Calculated properties

compound	space group	system	theory	remark	result
Ge2SbTe4	P-1	Se_Te center (5-fold site), 1-in-20 replacement	AM05	doubtful: it includes the strain energy of another functional's geometry	energy of substitution -0.21 eV
In5N2As2Sb	R3m	-	PET-OMAD-S (machine-learned potential)	without LO-TO splitting	maximum zone-center phonon frequency (no LO-TO splitting) 511 1/cm
Rh4MgSr	F-43m	V_Rh[0] center, 24-atom supercell	LDA	-	density of electronic states g(E) within roughly 0.4 eV on either side of the Fermi level 1.099 states/eV per atom
ordered Ca3Ga0.5Al0.5	-	(100)-oriented slab, approximately 13 Å in thickness, {110}-oriented in the parent tetragonal frame, cadmium in place of the outermost aluminum	HISS+SOC	-	WF 2.97 eV
Cr4Fe5	I4/mmm	-	MEAM (force field)	-	lowest q = 0 optical phonon frequency ν_opt (minus sign if imaginary) 94.83 1/cm
Mo2WNb	P4/mmm	-	r2SCAN+SOC	-	density of electronic states g(E) within roughly 0.4 eV on either side of the Fermi level 0.469 states/eV per atom
Mn2GeBr6	C2/m	-	r2SCAN+rVV10	-	average interlayer spacing 6.275 Å
MgZn5SSe5	Pm	neutral Se vacancy (site 2 of 5), 24-atom cell, from the pure elements	PET-OMat-S+D3(BJ) (machine-learned potential)	-	formation enthalpy 3.71 eV
Zn2Ge3O8	C2/m	(100)-oriented surface, 14.4-Å-thick slab	HSE06	-	IP 7.35 eV
ordered NaCl0.8Br0.2	C2/m	(110)-oriented surface, 3.8-Å-thick slab	HSE06	-	surface formation energy 0.33 J/m²
Cd2KCsSb2	P-3m1	In_Cd center, 1-in-8 replacement	r2SCAN+D4	doubtful: the moment doesn't fit the electron count, so bands are partly filled on this k-mesh	net μ_spin per cell 0.556 μ_B; maximum site-projected spin moment 0.111 μ_B
IrBa3O7	P4/mbm	-	SevenNet-0 (machine-learned potential)	-	V/N 16.3 Å^3/atom